First-principles data

At the hybrid DFT (HSE06) level, chromium on the zirconium site (Cr_Zr) in baddeleyite (zirconia) (charge 0, spin 1, about C1 symmetry, nucleus: Cr with 6 O at 1.79 to 2.33 Å, part of the defect and with the most spin) (remark: not checked against measurements) shows an eQV_zz/h at the ⁵³Cr nucleus of 20.8 MHz and an asymmetry parameter of the electric-field-gradient (EFG) tensor of 0.89.
According to DFT (r2SCAN), Nb at the Rh/α-Al2O3 coincidence phase boundary, (111) plane of Rh against the Al-terminated (0001) plane of α-Al2O3 (solute occupying the most open Rh site, one per 0.75 nm², surface cells matched 3:1, rotated by 30°, Al2O3 strained -2.2% and -2.2%) (remark: not checked against measurements; an idealized interface, with no sites tried inside the Al2O3; the cell's two interfaces act on each other across the thin layer; a lower structure may exist; the host has moments that may be an artifact) has a segregation energy relative to a substitutional site in bulk Rh (negative = favorable segregation) of -0.31 eV.
At the RPBE ΔSCF on r2SCAN+rVV10 geometries level, a C atom (in C2H5; bonded to 3 H and C) of the adsorbed product of the step AlEt3 → AlEt2* + Et* on bare TiN(100) (coverage 0.86 per nm²) (remark: not checked against measurements; the product may have lower forms) shows a core-level C 1s binding-energy shift (relative to C bonded to 3 H and C in gaseous AlEt3, after adding the adsorbate-free surface's work function) of -2.67 eV.
According to hybrid DFT (HSE06), interstitial H near the interfaces of HfO2 on an interfacial SiO2 layer on Si(110) (0.1 Å into the Si from interface 1, the upper (110) face of Si against SiO2, bonded to 1 O at charge +1, bonded to 1 Si at charge -1) (remark: one site in one model; a metastable level; its rebonding leaves an atom further out short of a bond; this method missed its lab check; includes rebonding) has a vertical trap level E_T − E_V(Si) for charge -1 → 0 of 0.56 eV, a relaxation energy after the vertical transition from charge -1 to 0 of 0.36 eV and a configuration coordinate displacement ΔQ for the 0/-1 transition of 3.1 amu^½ Å.
At the HSE06 ΔSCF on r2SCAN+rVV10 geometries level, a C atom (in C4H10AlO; bonded to 3 H and Al) of the adsorbed product of the step O-H* + AlMe2(OiPr) → O-AlMe(OiPr)* + CH4 on Ge(100)-(2×1) with every dimer capped by one OH and one H, the OH groups aligned on one side of the row (adsorbed at an areal density of 0.78/nm²) (remark: its lab check passed, but had no case like this; the product may have lower forms) shows a C 1s core ionization energy (relative to the vacuum level of the surface with no adsorbate, calibrated using one experimental peak) of 288.14 eV.
According to DD-r2SCAN, a defect pair of fluorine on the nitrogen site and germanium on the gallium site (F_N–Ge_Ga) in wurtzite gallium nitride (P6_3mc) (N↑ − N↓ equivalent to 1 μB at q = +2 and 0 μB at q = +1) (remark: one charge is never the lowest (negative U); the pair isn't bound at some charges; such values missed their lab check) has a FWHM at 0 K of the luminescence from electron capture by a centre of charge +2 of 0.46 eV and an emission FWHM at 0 K for hole capture in charge state +1 of 0.46 eV.
According to DFT (r2SCAN), a defect pair of aluminum on the germanium site and an interstitial hydrogen atom (Al_Ge–H_i) in hexagonal germanium dioxide (charge 0, C1 symmetry, local vibrational mode: the highest of 6, mainly a stretch of O-H) (remark: the neighbours' giving way would lower it by roughly 2%) has an anharmonic fundamental frequency in the independent-mode approximation of 3218 cm⁻¹, an anharmonic wavenumber of the first overtone of 6188 cm⁻¹, an anharmonic v = 0 → 1 transition wavenumber on deuteration (H → D) of 2390 cm⁻¹, an anharmonic H/D frequency ratio of 1.346 and a relative anharmonic correction to the harmonic frequency of -6.5 %.
According to r2SCAN+rVV10, a surface Y atom (bonded to 5 O, and to O of the adsorbate; 1.2 Å below the adsorbate-free surface's top heavy atom) beside the adsorbed product of the step OH* + CF3COOH → O2CCF3* + H2O on hydroxylated bixbyite Y2O3(111), with 3.1 bridging OH per nm² (coverage 0.52 per nm²) (remark: the product may have lower forms) has a minimum Y–O bond length of 2.16 Å, a d_max(Y–O) of 2.44 Å and an Y–O bond length to the adsorbate of 2.62 Å.
At the ωB97X-D3(BJ) level, the reactant complex of the gas-phase protolysis AlCl3 + HBr → AlBrCl2 + HCl (singlet) shows a H–Cl distance (bond formed in the reaction) of 3.57 Å and a Mayer bond order of the new H–Cl bond made by the reaction of 0.00.
According to DD-RSH-CAM, vanadium (V, which isn't a vacancy) on As's site in α-As2Te3 (C2/m) (on the 4i site with 6 Te neighbours at a mean 2.87 Å) has a d_min(V–Te), q = 0 of 2.75 Å, an off-center displacement of V (charge state 0) of 0.15 Å, a d_min(V–Te), q = -1 of 2.81 Å and an off-center displacement of V (charge state -1) of 0.15 Å.
According to TASK, interstitial O near the interface of Al2O3 on cation-terminated In0.5Ga0.5As(001) (5.8 Å into the amorphous Al2O3 from interface 1, the upper cation-terminated (001) face of In0.5Ga0.5As against Al2O3, bonded to 2 Al + 1 O at charge 0, bonded to 3 Al at charge -2) (remark: one site in one model; one charge is only metastable; includes a wider rearrangement of the stack; not converged with the cell's size; the same calculation in HSE06 missed its lab check) has an ε(0/-2) − E_VBM, In0.5Ga0.5As of -1.42 eV.
According to LAK on r2SCAN geometries, an O atom (bonded to 3 In and 1 Zn at 2.06 to 2.23 Å) in amorphous multicomponent oxide with In, Ga and Zn cations in a mole ratio of 2:1:2 (defect-free, melt-quenched sample 6) (remark: such values missed their lab check; a learned potential made the glass) has a ¹⁷O QCC (C_Q) of -3.23 MHz.
According to r2SCAN with semicore states, an O atom (bonded to 4 In at 2.14 to 2.20 Å) in amorphous In2O3 (defect-free, melt-quenched sample 6) (remark: such values missed their lab check; a learned potential made the glass) has a ¹⁷O QCC (C_Q) of 1.43 MHz.
At the transition-state theory on r2SCAN+rVV10 level, the reaction O-H* + SiH4 → O-SiH3* + H2 (first ligand exchange) on (-111) surface of monoclinic HfO2, hydroxylated with 2.3 terminal and 2.3 bridging OH per nm² (1.31 nm² surface cell) (remark: this method missed its lab check on barriers; the saddle may be that of another motion) shows a base-10 logarithm of the forward reaction rate (s⁻¹ per vacant site) for the gaseous reactant at 1 Torr and 100 °C of -0.1, a base-10 logarithm of the forward reaction rate (s⁻¹ per vacant site) for the gaseous reactant at 1 Torr and 200 °C of 0.2, a base-10 logarithm of the forward reaction rate (s⁻¹ per vacant site) for the gaseous reactant at 1 Torr and 300 °C of 0.3, a base-10 logarithm of the forward reaction rate (s⁻¹ per vacant site) for the gaseous reactant at 1 Torr and 400 °C of 0.5, a lg(k/s⁻¹) for passage over the barrier from the adsorbed state at 100 °C of 6.3 and a lg(k/s⁻¹) for passage over the barrier from the adsorbed state at 200 °C of 7.7.
According to RPBE on r2SCAN geometries, molybdenum on the nickel site (Mo_Ni) in Ni2Al3 (P-3m1) (remark: not checked against measurements) has a solution energy of Mo relative to bulk Mo and bulk Ni of 2.94 eV.
According to transition-state theory with Eckart tunneling on PBE0-D3(BJ)//ωB97X-D3(BJ) (ωB97X-V for some structures), RuF5 + H2O2 → Ru(OOH)F4 + HF (gas-phase protonolysis) (remark: the same calculation in ωB97M-V missed its lab check on rates; overstated, as the saddle lies below the reactants) has a base-10 logarithm of the limiting high-pressure rate constant k_∞ in cm³ molecule⁻¹ s⁻¹ at 100 °C of -12.0, a base-10 logarithm of the limiting high-pressure rate constant k_∞ in cm³ molecule⁻¹ s⁻¹ at 200 °C of -12.3, a base-10 logarithm of the limiting high-pressure rate constant k_∞ in cm³ molecule⁻¹ s⁻¹ at 300 °C of -12.4 and a base-10 logarithm of the limiting high-pressure rate constant k_∞ in cm³ molecule⁻¹ s⁻¹ at 400 °C of -12.5.
According to HISS, near-interface Ga vacancy in a pseudomorphic Al0.5Ga0.5N/GaN(0001) heterostructure (d = 4.1 Å from interface 1 into Al0.5Ga0.5N, the Ga face (0001) of GaN against Al0.5Ga0.5N, 4-fold N coordination) (remark: one site in one model; a broken-symmetry spin state; the same calculation in HSE06 missed its lab check) has a disproportionation energy U_eff for 2 D^q → D^(q+1) + D^(q−1), q = 0 of 0.28 eV.
At the transition-state theory with Eckart tunneling on PW6B95-D3(BJ)//ωB97X-D3(BJ) level, the gas-phase protolysis Al(CH3CH(CH3)O)(CH3)2 + CH3C(O)OH → Al(CH3CH(CH3)O)(CH3C(O)O)(CH3) + CH4 (remark: the same calculation in ωB97M-V missed its lab check on rates; overstated, as the saddle lies below the reactants) shows a base-10 logarithm of the limiting high-pressure rate constant k_∞ in cm³ molecule⁻¹ s⁻¹ at 100 °C of -9.5, a base-10 logarithm of the limiting high-pressure rate constant k_∞ in cm³ molecule⁻¹ s⁻¹ at 200 °C of -9.5, a base-10 logarithm of the limiting high-pressure rate constant k_∞ in cm³ molecule⁻¹ s⁻¹ at 300 °C of -10.2 and a base-10 logarithm of the limiting high-pressure rate constant k_∞ in cm³ molecule⁻¹ s⁻¹ at 400 °C of -11.0.
According to hybrid DFT (HSE06), carbon on the phosphorus site (C_P) in Ga3AlP4 (P-43m) (alloy with ordered site occupancies) has a d_min(C–Al), q = -1 of 2.00 Å and an off-center displacement of C (charge state -1) of 0.03 Å.
At the r2SCAN+rVV10 level, the etch step *AlCl2 + HCl(g) → *AlCl2-Cl + H (on 1 O) (HCl splitting its H-Cl bond; once the site has reacted with 2 HCl) on bare surface of noncrystalline Al2O3 (at a site with one Al that starts bonded to O at 1.84, O at 1.87, O at 1.90, Cl at 2.12 and Cl at 2.39 Å, 1.11 nm² cell) (remark: one patch of a glass that a learned potential made; so low a frequency is only rough) shows a lower limit of the transition-state imaginary vibrational frequency of 61 cm⁻¹.
At the hybrid DFT (HSE06) level, a W_HfV_S defect pair in a free-standing 1T-HfS2 monolayer (remark: such sites, shapes and spins missed their lab check) shows a net spin magnetic moment (q = -2) of 0.0 μB, a shortest W–S bond length, charge state -2 of 2.38 Å and a Bader charge of W for the defect in charge state -2 of 0.99 e.
At the G0W0@ωB97X-D3(BJ)//ωB97X-D3(BJ) level, gaseous InCl2(SMe) (name: dichloro(methanethiolato)indium) shows an ionisation energy of occupied level 1, counted from the highest, degenerate levels grouped of 9.9 eV.
According to DD-PBE0 on HSE06 geometries, iridium on the silicon site (Ir_Si) in 4H-silicon carbide (4H polytype, charge -2, spin 3/2, on the hexagonal site of Si, about C3v symmetry, nucleus: C with 4 Si at 1.88 to 1.90 Å, 4.77 Å from the atom with the most spin, mean of 3 alike) has a ¹³C Fermi contact term a of 6.79 MHz, a dipolar ¹³C hyperfine coupling constant T (A∥ = a_iso + 2T) of 0.73 MHz and a spin-up minus spin-down electron count in the atom's Voronoi cell of 0.021 electrons.
At the r2SCAN+rVV10//rev-vdW-DF2 level, the bond scission of adsorbed CH3C(O)CHCCCH that gives CH2C(O)CHCCCH* and H* on rhodium (100) (remark: the same calculation in rev-vdW-DF2 missed its lab check) shows an activation barrier relative to the adsorbed reactant of 0.35 eV.